Calculated properties

Calculations on SnGe2O6 (C2/c) with HSE yield a computed band gap of 4.22 eV.